Crystal  Space group  Case  Functional  Remark  Work function [eV]
Nb3Ru  Cmcm, #63  (001)-oriented surface, 9.0 Å film  DFT (r2SCAN)  -  4.38
V2WFe  Fm-3m, #225  (110)-oriented surface, 10.4 Å film  DFT (PBEsol)  -  4.84
Ti2NbSb  -  (110)-oriented film, about 10 Å thick (on the ordered crystal's own axes), with P for the outermost Sb  DFT (r2SCAN)  -  4.03
BaPt4Si4  I4/m, #87  (001)-oriented surface, 4.6 Å film  r2SCAN+SOC  -  4.87
BaAuO2  R-3m, #166  (11-20)-oriented surface, 4.2 Å film  DFT (r2SCAN)  -  4.76
ruthenium diboride  Pmmn, #59  (100)-oriented surface, 5.7 Å film  r2SCAN+rVV10  -  5.15
Pt2Au  I4/mmm, #139  (110)-oriented surface, 5.9 Å film  DFT (r2SCAN)  -  5.60
La4Sc  -  (110)-oriented film, about 8 Å thick ({100} on the underlying cubic axes), with Y for the outermost La  hybrid DFT (HSE06)  -  2.77
BaNi2Si  -  (100) film, about 10 Å thick, with Ca for the outermost Ba  optPBE-vdW  -  3.81
Hf2Zr7  P-62m, #189  (10-10)-oriented surface, 7.5 Å film  WC  -  3.57
VCr2  I4/mmm  (001) surface, 12.9 Å film  DFT (LDA)  -  4.00
AgMnSe2  P-3m1  (10-10) surface, 9.8 Å film  r2SCAN+rVV10  -  5.54
As3Se4  R-3m, #166  two-dimensional (2D) nanosheet, 1 layer  vdW-DF3-opt1  -  4.69
HfRhAs  Pnma  (001) surface, 11.3 Å film  optB86b-vdW  -  4.20
TaPd2  I4/mmm, #139  (001)-oriented surface, 12.5 Å film  r2SCAN+SOC  -  5.10
MoFe4  I4/mmm, #139  (101)-oriented surface, 8.4 Å film  DFT (r2SCAN)  doubtful  4.06
Mg8Bi  I4/mmm, #139  (100)-oriented surface, 4.9 Å film  MS-PBEl  -  3.41
Mg3Pd3Ga2  Cmcm, #63  (001)-oriented surface, 19.6 Å film  r2SCAN-L  -  4.30
Pd2Bi  Cmc21, #36  (110)-oriented surface, 10.1 Å film  r2SCAN+SOC  -  4.26
dicopper tin trisulfide  Imm2, #44  (010)-oriented surface, 22.8 Å film  r2SCAN+SOC  -  4.85
NbMoCo4  P-3m1  (10-10) surface, 4.0 Å film  hybrid DFT (HSE06)  doubtful  3.81
Au4ZnGe  Fddd, #70  (010)-oriented surface, 6.7 Å film  DFT (PBEsol)  -  4.93
Hf2TaSe6  R-3, #148  two-dimensional (2D) nanosheet, 2 layers  r2SCAN+rVV10  -  5.02
AuZn  P213, #198  (001)-oriented surface, 10.0 Å film  r2SCAN+SOC  -  4.67
CaLaSi2  -  (001) film, about 13 Å thick (on the ordered crystal's own axes)  hybrid DFT (HSE06)  -  3.75
Sc5Co4Pd  P4/mmm, #123  (110)-oriented surface, 8.7 Å film  vdW-DF2  -  3.40
Hf2Co2In  P4/mbm, #127  (100)-oriented surface, 10.6 Å film  DFT (PBEsol)  -  3.72
Fe2Co3Ga  P-3m1, #164  (10-10)-oriented surface, 3.4 Å film  DFT (LDA)  -  4.35
Mg4Rh2PtAu  R-3m, #166  (10-10)-oriented surface, 6.4 Å film  BEEF-vdW  -  4.24
Ti4NbGa3  I4/mmm, #139  (100)-oriented surface, 10.9 Å film  optB88-vdW  -  4.58
Au5Zn4Al  P4/mmm, #123  (110)-oriented surface, 6.7 Å film  WC  -  4.47
VPdAu  I4mm  (110) surface, 9.7 Å film  hybrid DFT (HSE06)  -  4.57